{"formula": "α-quartz SiO₂", "sg": "P3₂21", "case": "complex of a Mg dopant on a Si site and a Sn dopant on a Si site, q = -1, S = 1/2, approximately C1 symmetry", "xc": "PBEsol on HSE06 geometries", "remark": "HSE06, which gave the structure, may spread the hole too far", "net spin on all the Mg atoms [electrons]": -0.01, "net spin on all the O atoms [electrons]": 1.00, "net spin on all the Si atoms [electrons]": 0.01, "net spin on all the Sn atoms [electrons]": 0.00}